{"compound": "gas-phase reaction BCl3(SMe2) → BCl3 + Me2S", "method": "PBE0-D3(BJ)", "length of the B-S bond to the dissociating ligand before dissociation [Å]": 1.997, "sum of Wiberg-Mayer bond orders to the leaving ligand": 0.76, "relaxed force constant (1/compliance constant) of the scissile bond [N/m]": 115, "Bader charge of the leaving ligand in the reactant [e]": 0.19, "non-ZPE-corrected dissociation energy to fragments in their unrelaxed geometries [kJ mol⁻¹]": 176}